Simulation summary

Within HSE06 on r2SCAN geometries, an extra Ta atom in organosilicate glass (SiCOH) with two methyl groups to three Si (charge +1, Fermi level at mid-gap, mean over cells' lowest sites) (remark: not checked against measurements; the glass is a bond-switching model) is found to have a solution energy (against a free Ta atom) of -3.87 eV. Within a mean-field microkinetic model on optB88-vdW//rev-vdW-DF2 (worse than guessing on published processes), thermal ALD of Ir on Ir(100) from Ir(MeCp)(cod), then N2H4 (doses: 10 Pa for 2 s then 100 Pa for 10 s, with 5 s purges, cod: 1,5-cyclooctadiene) (remark: this model missed its lab check; the model has no sink for the precursor's carbon, so any that stays limits growth; self-limited growth) is found to have a net Ir growth per cycle (400 °C) of 1.4 atoms/nm². Within HSE06 on r2SCAN geometries, a Zn atom (bonded to 4 O; 3.91 Å from the defect) at interstitial H (charge -1; as H on metal; nearest metals Zn at 1.6 Å, In at 1.9 Å, In at 3.1 Å, In at 3.3 Å and Zn at 3.5 Å) in amorphous In-Ga-Zn-O (In:Ga:Zn = 2:1:3) (remark: such values missed their lab check; a learned potential made the glass; usually not the lowest form at this charge) is found to have a quadrupole coupling C_Q of ⁶⁷Zn of 22.4 MHz. Within PBEsol ΔSCF on r2SCAN+rVV10 geometries, a surface Ta atom (bonded to 10 Ta, and to O of the adsorbate; 0.1 Å above the adsorbate-free surface's top heavy atom; one of 2 alike) beside intact adsorbed EtOH on bare (110)-oriented tantalum surface (coverage 0.81 per nm²) (remark: at best metastable, as a reacted form is lower) is found to have a core-level Ta 4f7/2 binding energy (from the Fermi level, calibrated to one measured line) of 22.07 eV and a core-level Ta 4f7/2 binding-energy shift (relative to the substrate's own line) of 0.51 eV. the gas-phase oxidative addition Rh(EtCp) + GeH4 → RhH(EtCp)(GeH3) was studied in ωB97X-D3(BJ) (remark: a species has a lower isomer), where its reaction entropy at 298 K and 1 bar equals -162.9 J/(mol K) and its zero-point contribution to the reaction enthalpy equals 8.1 kJ/mol. Within transition-state theory on HSE06-D3(BJ)//r2SCAN+rVV10 with a ωB97M-V cluster correction, the etch step (*Si)SiF3 + Br(g) → *Si• + SiBrF3(g) (Br• breaking the last Si-Si back bond; once the site has reacted with 2 F2) on Si(110) whose top-layer Si atoms each carry one F (1.25 nm² cell) (remark: r2SCAN+rVV10 missed its lab check on barriers; a lower path may exist; semilocal DFT tends to lower or remove radicals' barriers) is found to have a log10 of the rate constant of crossing the barrier in s⁻¹ (from the adsorbed state, 25 °C) of 0.0 and a log10 of the rate constant of crossing the barrier in s⁻¹ (from the adsorbed state, 250 °C) of 5.3. Fe at the Zr position in monoclinic ZrO2 (net spin 6 μB at charge +2 and 5 μB at charge +1) was studied in r²SCAN (remark: the spin is unsure; one charge would lose its carrier to a band; such energies were too low in their lab check), where its vertical emission energy if radiative (electron capture at charge +2) equals 3.53 eV. Within ωB97M(2) with measured sublimation enthalpies, the reaction Cu(P(CH3)3)Cp(g) + 1/3 (CH3)2NNH2(g) → Cu(s) + CpH(g) + P(CH3)3(g) + 1/3 CH3NCH2(g) + 1/6 N2(g) (remark: the same calculation in ωB97M-V missed its lab check) is found to have a reaction enthalpy at 298 K of 0.31 eV. the reaction Ru(tmm)(CO)3* → Ru(tmm)(CO)2* + CO* on Ru(10-15) precovered with 8.9 NH per nm² (1.69 nm² cell, tmm: trimethylenemethane) was studied in r2SCAN+rVV10//rev-vdW-DF2 (remark: the same calculation in rev-vdW-DF2 missed its lab check on clean surfaces' barriers; the clean surface's value is doubtful), where its energy of the transition state less that on the clean surface, both relative to the gas equals 3.08 eV. Within r2SCAN ΔSCF, a Zn atom (neighbours O at 1.93, 1.98 and 2.04 Å; H at 1.70 Å; nearest metal In at 2.88 Å; 1.7 Å from the defect) at an O vacancy holding one H (charge -1; as H on metal; the missing O was bonded to 2 In, 1 Ga and 1 Zn; nearest metals In at 1.7 Å, Zn at 2.2 Å, Ga at 2.3 Å, In at 3.1 Å and Ga at 3.4 Å) in amorphous In-Ga-Zn oxide (In:Ga:Zn = 2:3:1) (remark: not checked against measurements; a learned potential made the glass; it may ionize in a larger cell; metals trap two of the electrons, and in HSE06 such forms are almost never as stable as charge +1; without the cell's charged background, about 0.2 eV higher per unit of positive charge) is found to have a core-level Zn 2p binding-energy shift (relative to its element's mean in the defect-free film) of -0.23 eV. aqueous-phase HF2⁻ attack cleaving the Ge–N linkage of the GeF3-NHGe(OH)3 cluster representing an oxidized germanium nitride surface (3 further explicit waters, etchant at 1 mol/L, associative path) was studied in ωB97M-V/SMD//B3LYP-D4 (remark: this method missed its lab check; in ωB97M-V/SMD it lies below a neighboring minimum, so is no barrier from that side), where its Gibbs energy of the second transition state relative to the separated reactants (3 H transfers, 25 °C) equals -23.5 kJ/mol. Within HSE06 (partly with r2SCAN force constants) + T-matrix and Boltzmann transport, C on N's site in β-Si3N4 (P63/m) (2c (on the threefold axis) N site, charge +1, C relaxed off the site, no free-carrier scattering, 1e20 defects/cm³, averaged over directions) (remark: the same calculation in r2SCAN missed its lab check on dopants that give free carriers; the defect's scattering is probably a little low; this method makes the pure crystal's conductivity far too high) is found to have a lattice thermal conductivity at 300 K (free paths limited by boundaries to 20 nm) of 20.3 W/(m K), a lattice thermal conductivity at 300 K (free paths limited by boundaries to 100 nm) of 45.4 W/(m K) and a lattice thermal conductivity at 300 K (free paths limited by boundaries to 1000 nm) of 91.9 W/(m K).